Computed values

corundum-type Mg$_{4}$Ta$_{2}$O$_{9}$ by HSEsol (remark: the highest polar mode's) → zone-center transverse-optic mode frequency ω$_{TO}$ 788 cm⁻¹
spinel ZnCr$_{2}$O$_{4}$ by r2SCAN+D4 (remark: the highest polar mode's) → zone-center transverse-optic mode frequency ω$_{TO}$ 613 cm⁻¹
C in Fd-3m, #227 by HSEsol → zone-center transverse-optic mode frequency ω$_{TO}$ 1382 cm⁻¹, zone-centre longitudinal optic mode frequency 1382 cm⁻¹; vs experiment: zone-centre TO phonon = 39.9 THz (diamond, degenerate LO-TO mode), zone-centre LO phonon = 39.9 THz (diamond, degenerate LO-TO mode)
ZnSe by revPBE → zone-center transverse-optic mode frequency ω$_{TO}$ 187 cm⁻¹; vs experiment: zone-centre TO phonon = 209 cm⁻¹ (zincblende, 298 K)
diamond-cubic Ge in Fd-3m by r2SCAN+D3 → zone-center transverse-optic mode frequency ω$_{TO}$ 301 cm⁻¹, zone-centre longitudinal optic mode frequency 301 cm⁻¹; vs experiment: zone-centre TO phonon = 9.12 THz (diamond), zone-centre LO phonon = 37 meV (300 K)
altaite (PbTe) by rev-vdW-DF2 → zone-center transverse-optic mode frequency ω$_{TO}$ 38.3 cm⁻¹; vs experiment: zone-centre TO phonon = 31 cm⁻¹ (NaCl structure)
KF in Fm-3m, #225 by r2SCAN+rVV10 → zone-center transverse-optic mode frequency ω$_{TO}$ 204 cm⁻¹; vs experiment: zone-centre TO phonon = 191 cm⁻¹ (table mostly at 300 K)
Mg3Al2Si3O12 in Ia-3d by DFT (PBEsol) (remark: the highest polar mode's) → zone-center transverse-optic mode frequency ω$_{TO}$ 951 cm⁻¹
inverse spinel NiFe$_{2}$O$_{4}$ in Imma, #74 by HSEsol (remark: the highest polar mode's) → zone-center transverse-optic mode frequency ω$_{TO}$ 707 cm⁻¹
zinc-blende BAs by r2SCAN+rVV10 → zone-center transverse-optic mode frequency ω$_{TO}$ 701 cm⁻¹; vs experiment: zone-centre TO phonon = 695 cm⁻¹ (zinc blende, Raman scattering)
ceria (CeO$_{2}$) by BLYP → zone-center transverse-optic mode frequency ω$_{TO}$ 241 cm⁻¹; vs experiment: zone-centre TO phonon = 275 cm⁻¹ (fluorite)
ZrS3 in P21/m by r2SCAN+D4 (remark: the highest polar mode's) → zone-center transverse-optic mode frequency ω$_{TO}$ 537 cm⁻¹